| crystal | space group | system | functional | remark | result |
|---|---|---|---|---|---|
| CuCdF5 | C2/m | - | DFT (r2SCAN) | - | density of states N(E) averaged over approximately E_F ± 0.2 eV 0.183 states/eV per atom; spin polarization P close to the Fermi level 29.09 %; maximum site-projected spin moment 1.117 Bohr magnetons |
| intermetallic Mo2IrPt5 | Amm2, orthorhombic | - | DFT (r2SCAN) | - | density of states N(E) averaged over approximately E_F ± 0.2 eV 0.753 states/eV per atom |
| intermetallic CaMgCoGa2 | P4/mmm, tetragonal | - | DFT (r2SCAN) | - | density of states N(E) averaged over approximately E_F ± 0.2 eV 0.243 states/eV per atom; spin polarization P close to the Fermi level 67.86 %; maximum site-projected spin moment 0.914 Bohr magnetons |
| intermetallic WOs2Ga | P4/mmm, tetragonal | - | DFT (PBEsol) | - | density of states N(E) averaged over approximately E_F ± 0.2 eV 0.518 states/eV per atom; average electron speed at the Fermi level 5.874 10⁵ m/s; Hill-averaged shear modulus G_H 120.5 GPa; modulus of elasticity (Hill average) 320.4 GPa; elastic constant C11 442.0 GPa; elastic constant C12 216.9 GPa |
| intermetallic Pt5Ni4Co | P4/mmm, tetragonal | - | optB88-vdW | - | density of states N(E) averaged over approximately E_F ± 0.2 eV 1.420 states/eV per atom; spin polarization P close to the Fermi level -44.44 %; maximum site-projected spin moment 1.804 Bohr magnetons |
| potassium rhenium fluoride KReF6 | Fm-3m, cubic | - | WC | doubtful: the average over energy may be far from the value at the Fermi level itself, and can even change the other way | density of states N(E) averaged over approximately E_F ± 0.2 eV 1.032 states/eV per atom |
| intermetallic Pd5SnPb | P4/mmm, tetragonal | +0.5% uniaxial strain along [001] | DFT (r2SCAN) | - | density of states N(E) averaged over approximately E_F ± 0.2 eV 0.251 states/eV per atom; total energy per atom referenced to zero strain 0.112 meV per atom; uniaxial tensile stress (negative in compression) 0.420 GPa |
| intermetallic YGa | Cmcm, orthorhombic | -1% uniaxial strain along [100] | DFT (r2SCAN) | - | density of states N(E) averaged over approximately E_F ± 0.2 eV 0.749 states/eV per atom; average electron speed at the Fermi level 3.187 10⁵ m/s; total energy per atom referenced to zero strain 0.690 meV per atom; uniaxial tensile stress (negative in compression) -0.938 GPa |
| intermetallic LaPtAl | C2/m, monoclinic | on the lattice of LaNiAl | DFT (r2SCAN) | - | density of states N(E) averaged over approximately E_F ± 0.2 eV 0.438 states/eV per atom; Hill-averaged shear modulus G_H 40.15 GPa; modulus of elasticity (Hill average) 108.5 GPa; Poisson's ratio (Hill) 0.351; v_L (polycrystal) 4.277 km s⁻¹; v_t (polycrystal) 2.048 km s⁻¹ |
| 2H-TaS2 | - | - | optB88-vdW | - | density of states N(E) averaged over approximately E_F ± 0.2 eV 0.816 states/eV per atom |
| intermetallic MgScRhPt | F-43m, cubic | - | DFT (PBEsol) | - | density of states N(E) averaged over approximately E_F ± 0.2 eV 0.469 states/eV per atom; average electron speed at the Fermi level 4.094 10⁵ m/s; Hill-averaged shear modulus G_H 40.20 GPa; modulus of elasticity (Hill average) 110.4 GPa; elastic constant C11 165.0 GPa; elastic constant C12 134.8 GPa |
| CrMoCN | P3m1, trigonal | - | WC | - | density of states N(E) averaged over approximately E_F ± 0.2 eV 0.485 states/eV per atom; average electron speed at the Fermi level 4.192 10⁵ m/s |